DFT results

[r²SCAN-D4/SMD//B3LYP-D4] neutral Si–O bond hydrolysis in Si(OSiH₃)(OH)F–OSiH₃ (SiO₂ cluster model) in water, neat H₂O, associative path, 3 added explicit H₂O (remark: this method missed its lab check; the change with temperature is unreliable): log10 of the Eyring rate constant per bond (s⁻¹) in pure water at 80 °C = 4.1, log10 of the Eyring rate constant per bond (s⁻¹) in pure water at 160 °C = 4.1
[ωB97M-V//PBE0-D3(BJ)] the gas-phase reaction InH2(CF3) → InH(CF3) + H (remark: not checked against measurements): bond-breaking enthalpy at 298 K = 300.7 kJ/mol, ΔG_r at 298 K and 1 bar = 267 kJ/mol, ΔG_r at 500 K and 1 bar = 244 kJ/mol, ΔG_r at 700 K and 1 bar = 221 kJ/mol
[ωB97M-V//ωB97X-D3(BJ)] the gas-phase dissociative electron attachment e⁻ + CH2CN → CN⁻ + CH2, parent molecule: cyanomethyl radical (remark: not checked against measurements): thermochemical threshold at 0 K = 1.99 eV
[ωB97X-D3(BJ)] pre-reactive complex in the gas-phase reaction of WCl₅ with Si(CH₃)(OSiH₃)₃ to give W(CH₃)Cl₄ and SiCl(OSiH₃)₃, doublet; second reactant: a molecular model of a methyl; surface modeled: a low-k organosilicate: r(W–Cl) of the scissile bond = 2.33 Å, bond order (Mayer) of the W–Cl bond broken on going from reactants to products = 0.99, r(Si–C) of the scissile bond = 1.83 Å, bond order (Mayer) of the Si–C bond broken on going from reactants to products = 1.28, W–C distance (bond formed in the reaction) = 4.37 Å, Mayer bond order (MBO) of the W–C bond created during the reaction = 0.00
[r²SCAN+rVV10] single Ag adatom on clean GaN(10-10) (remark: this method missed its lab check on barriers): adatom migration barrier for hopping in the most favorable direction = 0.346 eV, activation energy for surface diffusion by hopping, second-lowest-barrier direction = 0.663 eV
[DFT-r2SCAN] amorphous Ga-Zn oxide (Ga:Zn = 1:1), Ga atom (bonded to 4 O at 1.81 to 1.89 Å) (the higher in coupling of 2 such), defect-free, quenched sample 1 (remark: such values missed their lab check; a learned potential made the glass): ⁷¹Ga quadrupole coupling C_Q (eQV_zz/h) = 18.9 MHz, quadrupole asymmetry parameter η = 0.45
[DFT (LDA)] antipolar orthorhombic (Pbca) HfO2 with La on 3.12% of the cation sites and Nb on 3.12% of the cation sites, stress-free, one quasi-random Hf30LaNbO64 cell (remark: not checked against measurements): short lattice constant of the pseudocubic cell = 4.967 Å, b_pc (a_pc ≤ b_pc ≤ c_pc) = 5.017 Å, length of the longest pseudocubic cell edge = 5.187 Å
[DFT-r2SCAN] CsCl-type NiAl(110)–C–CsCl-type NiAl(110) junction with 3.4 C atoms per nm², bottom-to-top order, close-packed directions parallel (remark: this method missed its lab check; an idealized interface): smallest work of separation among the possible fracture planes = 3.19 J/m^2
[r²SCAN+rVV10] Si(nPr)(OMe)3 adsorbed on α-cristobalite SiO2(101) with 2.4 OSiMe3 and 2.4 OH per nm², coverage 0.61 per nm², intact (remark: distant slab atoms move, so it may depend on the cell's size; one of several forms of this termination): E_def(surface) = 0.38 eV, adsorbate deformation energy = 0.07 eV, interaction energy between the deformed adsorbate and the deformed surface = -1.24 eV, dispersion component of the adsorption energy from the nonlocal correlation functional = -0.66 eV
[r²SCAN on r²SCAN+rVV10 geometries] amorphous InGaZnO₄ surface at a coverage of 6.9 OH per nm², W atom (bonded to 6 F, and to O of the surface) of intact adsorbed WF6, adsorption density 0.86 nm⁻² (remark: one small patch, and a learned potential made the glass; the surface is metastable, as it has a lower form; a bond of the surface opens): atoms-in-molecules (AIM) charge on W in the ground state = 3.31 e
[r²SCAN+rVV10] polar orthorhombic (Pca21) ZrO2 with Ti on 6.25% of the cation sites, (111) film at +3% biaxial strain, one quasi-random Zr30Ti2O64 cell, uniform polarization reversal with the polar and spacer layers swapping roles (remark: this method missed its lab check; the polar phase is strongly distorted; another path to the same state is lower; real films switch at far lower fields): intrinsic switching field from the maximum slope of the energy path, forward = 9.9 MV/cm, intrinsic switching field from the maximum slope of the energy path, backward = 9.7 MV/cm
[r²SCAN+rVV10] amorphous HfO₂ surface with 6.7 OH nm⁻², etch step *Hf + *OH + HF(g) → *Hf-F + H2O(g) (HF turning OH into H2O), in-plane supercell area: 1.19 nm2 (remark: not checked against measurements; one patch of a glass that a learned potential made; other bonds change too): forward barrier measured from an intermediate = 0.32 eV, transition state energy with respect to the separated reactants = -0.85 eV, barrier for the reverse step, starting from the adsorbed products = 0.70 eV